Computed values

compound & method & remark & thermochemical threshold at 0 K [eV] \\
\hline
the gas-phase dissociative ionization e⁻ + ZnMe(SiH3) → ZnMe + SiH3⁺ + 2 e⁻ & r²SCAN-D4//ωB97X-D3(BJ) & not checked against measurements & 11.16 \\
gas-phase ion-pair formation e⁻ + Hf(NEtMe) → Hf⁺ + NEtMe⁻ + e⁻ & PBE0-D3(BJ)//ωB97X-D3(BJ) & not checked against measurements; an atom's spin-orbit lowering may be too small & 9.93 \\
dissociative attachment of a free electron to NbO₂Cl (gas phase, products NbOCl⁻ and O) & ωB97M-V//ωB97X-D3(BJ) & not checked against measurements & 4.97 \\
gas-phase dissociative ionization e⁻ + SiMeI2 → SiMeI + I⁺ + 2 e⁻ & B2GP-PLYP-D3(BJ)//ωB97X-D3(BJ) & not checked against measurements & 12.28 \\